Simulation summary

crystal, space group, case, theory, remark, result
ordered Sc₀.₁₂₅Al₀.₈₇₅N, #8, "nickel in an interstitial position (Niᵢ), ordered phase of the alloy, optimal growth conditions for incorporation, Ni chemical potential 0 eV relative to its elemental reference", r2SCAN with HSE06 band edges, a lower state may be missing; not checked against measurements, charge-state +2 formation energy (EF at the VB maximum) -0.62 eV; charge-state +1 formation energy (EF at the VB maximum) 1.45 eV; charge-state 0 formation energy (EF at the VB maximum) 4.38 eV; charge-state -1 formation energy (EF at the VB maximum) 9.42 eV; charge-state -2 formation energy (EF at the VB maximum) 14.52 eV; formation energy for EF in the middle of the band gap 4.13 eV
arsenic selenide, #12, "zirconium incorporated on the arsenic sublattice (ZrAs), at the 4i position with 6 Se nearest neighbours, average bond length 2.68 Å, under the growth conditions giving the lowest formation energy, Δμ(Zr) = -4.37 eV, Δμ(As) = 0 eV vs. the elemental references", r2SCAN+rVV10 with HSE06 band edges, not checked against measurements, charge-state +1 formation energy (EF at the VB maximum) -0.10 eV; charge-state -1 formation energy (EF at the VB maximum) 1.50 eV; formation energy for EF in the middle of the band gap 0.44 eV
wurtzite cadmium sulphide, #186, "germanium incorporated on the sulfur sublattice (GeS), under the most favourable growth conditions for the dopant, Δμ_Ge = 0 eV and Δμ_S = -1.57 eV relative to the elemental phases", r2SCAN+rVV10 with HSE06 band edges, not checked against measurements, charge-state +3 formation energy (EF at the VB maximum) 0.17 eV; charge-state +2 formation energy (EF at the VB maximum) 0.57 eV; charge-state +1 formation energy (EF at the VB maximum) 1.49 eV; charge-state 0 formation energy (EF at the VB maximum) 2.54 eV; charge-state -1 formation energy (EF at the VB maximum) 4.17 eV; charge-state -2 formation energy (EF at the VB maximum) 6.49 eV
ferroelectric LN, #161, "copper in an interstitial position (Cuᵢ), optimal growth conditions for doping, Cu at 0 eV on a chemical-potential scale where the pure element is 0", r2SCAN with HSE06 band edges, a lower state may be missing; the guest may have taken a host atom's site; not checked against measurements, charge-state +4 formation energy (EF at the VB maximum) -7.16 eV; charge-state +3 formation energy (EF at the VB maximum) -6.37 eV; charge-state +2 formation energy (EF at the VB maximum) -4.40 eV; charge-state +1 formation energy (EF at the VB maximum) -1.47 eV; formation energy for EF in the middle of the band gap 0.63 eV
zinc-blende Ge₀.₅Si₀.₅, -, "tungsten in an interstitial position (Wᵢ), optimal growth conditions for doping, W at -0.93 eV on a chemical-potential scale where the pure element is 0", r2SCAN with HSE06 band edges, a lower state may be missing; the defect may not keep this charge in a larger cell; an unsure finite-size correction; not checked against measurements, charge-state +3 formation energy (EF at the VB maximum) 5.28 eV
boron carbide, #8, "nitrogen incorporated on the carbon sublattice (NC), Wyckoff 2a site with 4 B neighbours, mean distance 1.56 Å, under the most favourable growth conditions, Δμ_N = -2.73 eV and Δμ_C = -0.55 eV relative to the elemental phases", r2SCAN with HSE06 band edges, not checked against measurements, charge-state +1 formation energy (EF at the VB maximum) -0.12 eV; charge-state 0 formation energy (EF at the VB maximum) 2.84 eV; charge-state -1 formation energy (EF at the VB maximum) 5.29 eV; formation energy for EF in the middle of the band gap 1.78 eV
MgO, Fm-3m, "N on O's site, in the growth that favours it most, with chemical potentials relative to the elements of -1.03 eV for N and -5.1 eV for O", r2SCAN with HSE06 band edges, the defect may not keep this charge in a larger cell; an unsure finite-size correction; not checked against measurements, charge-state +3 formation energy (EF at the VB maximum) 0.72 eV
ordered In₀.₇₅Al₀.₂₅As, #215, "antimony incorporated on the arsenic sublattice (SbAs), ordered phase of the alloy, optimal growth conditions for incorporation, chemical potentials of 0 eV (Sb) and -0.32 eV (As) relative to their elemental references", r2SCAN+rVV10 with HSE06 band edges, not checked against measurements, charge-state 0 formation energy (EF at the VB maximum) 0.28 eV; formation energy for EF in the middle of the band gap 0.28 eV
ordered Ga₀.₁₂₅Al₀.₈₇₅N, #8, "nickel incorporated on the gallium sublattice (NiGa), ordered phase of the alloy, optimal growth conditions for incorporation, chemical potentials of -0.66 eV (Ni) and -0.27 eV (Ga) relative to their elemental references", r2SCAN with HSE06 band edges, the defect may not keep this charge in a larger cell; an unsure finite-size correction; not checked against measurements, charge-state +3 formation energy (EF at the VB maximum) 3.10 eV
3C-silicon carbide, -, "vanadium incorporated on the carbon sublattice, under the most favourable growth conditions for the dopant, Δμ_V = -1.01 eV and Δμ_C = -0.4 eV relative to the elemental phases", r2SCAN with HSE06 band edges, an unsure finite-size correction; not checked against measurements, charge-state +3 formation energy (EF at the VB maximum) 3.50 eV
hexagonal boron nitride, -, "iridium incorporated on the boron sublattice (IrB), under the most favourable growth conditions for the dopant, Δμ_Ir = 0 eV and Δμ_B = -1.77 eV relative to the elemental phases", r2SCAN+rVV10 with HSE06 band edges, a lower state may be missing; not converged with the cell's size; not checked against measurements, charge-state -2 formation energy (EF at the VB maximum) 14.97 eV
hafnia, #29, "niobium incorporated on the hafnium sublattice (NbHf), under the most favourable growth conditions for the dopant, Δμ_Nb = -0.73 eV and Δμ_Hf = -3.7 eV relative to the elemental phases", r2SCAN with HSE06 band edges, not checked against measurements, charge-state +1 formation energy (EF at the VB maximum) -3.39 eV; charge-state 0 formation energy (EF at the VB maximum) 0.51 eV; charge-state -1 formation energy (EF at the VB maximum) 4.84 eV; charge-state -2 formation energy (EF at the VB maximum) 10.40 eV; charge-state -3 formation energy (EF at the VB maximum) 15.60 eV; charge-state -4 formation energy (EF at the VB maximum) 21.00 eV
alpha-germanium monotelluride, #160, "Gd-on-Ge substitution, in the growth that favours it most, with chemical potentials relative to the elements of -4.21 eV for Gd and 0 eV for Ge", r2SCAN+rVV10 with HSE06 band edges, the guest's 4f shell is frozen; not checked against measurements, charge-state +1 formation energy (EF at the VB maximum) 0.86 eV; charge-state -1 formation energy (EF at the VB maximum) 2.68 eV; formation energy for EF in the middle of the band gap 1.22 eV
gallium antimonide-I, -, "nitrogen in an interstitial position (Nᵢ), optimal growth conditions for doping, N at -1.03 eV on a chemical-potential scale where the pure element is 0", r2SCAN+rVV10 with HSE06 band edges + a polaron self-interaction correction, an unsure finite-size correction; a lower state may be missing; not checked against measurements, charge-state 0 formation energy (EF at the VB maximum) 3.65 eV
sinoite (disilicon dinitride oxide), -, "cobalt incorporated on the silicon sublattice (CoSi), under the most favourable growth conditions for the dopant, Δμ_Co = 0 eV and Δμ_Si = -1.69 eV relative to the elemental phases", r2SCAN with HSE06 band edges, the defect may not keep this charge in a larger cell; not checked against measurements, charge-state +2 formation energy (EF at the VB maximum) 4.69 eV
2H-molybdenum diselenide, -, "chlorine in an interstitial position (Clᵢ), optimal growth conditions for doping, Cl at -1.2 eV on a chemical-potential scale where the pure element is 0", r2SCAN+rVV10 with HSE06 band edges, a lower state may be missing; not converged with the cell's size; not checked against measurements, charge-state +1 formation energy (EF at the VB maximum) 3.21 eV; charge-state -1 formation energy (EF at the VB maximum) 3.84 eV; formation energy for EF in the middle of the band gap 3.15 eV